Simulation summary

Q: What does DFT-PBE give for a (0 1 0)-oriented surface of ordered Hf0.5Ti0.5O2 in Pc, monoclinic (14.7 Å slab)?
A: The electron affinity χ is 4.6 eV.

Q: What does DFT-PBEsol give for Rb2LiFeF6 in P-3m1, trigonal?
A: The net spin moment is 0.5 μB/atom.

Q: What does PET-OMAD-S (machine-learned potential) give for L12 Au3Ag?
A: The E_f is 0.0 eV per atom.

Task: estimate the DFT-PBEsol result for a (11-20)-oriented surface of SrBi2O6 in P-31m, trigonal (5.6 Å slab).
Answer: VBM depth below vacuum 7.1 eV